compound & space group & case & functional & remark & result \\
\hline
Sn2TiS4Te2 & C2/m & - & r²SCAN+D3(BJ) & - & volume 25.9 Å³/atom \\
Ti2Br4ICl & Pm & - & r²SCAN+D3(BJ) & - & average distance from I to its 2 nearest neighbors 2.809 Å; average distance from Cl to its 2 nearest neighbors 2.376 Å \\
Cs2MnCl6 & Fm-3m & (110) surface, 3.6 Å film & r2SCAN & - & total magnetic moment per atom 0.33 μB per atom \\
GdCd₃(0001) surface & P6₃/mmc, #194 & 7.4 Å film & r2SCAN & doubtful: it includes the strain energy of another functional's geometry & surface energy per unit area 0.86 J/m2 \\
CeBr₃(0001) surface & P6₃/m, #176 & 12.9 Å film & PBEsol & - & mean NN distance 2.933 Å; extent of the slab's atomic coordinates along the surface normal 11.36 Å; minimum interatomic distance 2.894 Å \\
Cu₃AsTe₄ & Pmn2₁, #31 & substitutional Pb on the As site (PbAs), 1 in 4 & r2SCAN & - & substitutional energy -0.57 eV \\
Mn₂Cr₃AlSe₈ & R3̄m, #166 & - & rSCAN & - & calculated largest eigenvalue gap in the neighborhood of the Fermi level 0.561 eV; calculated energy gap between occupied and unoccupied states 0.561 eV \\
LaO₂ & P1̄, #2 & substitutional Cl on the O site (ClO) (site 3 of 3), 1 in 18 & r2SCAN & - & a 4.012 Å; lattice constant b 6.082 Å; unit cell dimension c 7.132 Å; average of the 4 shortest interatomic distances from the doping site 2.902 Å; lattice volume change on a per-atom basis 3.254 % \\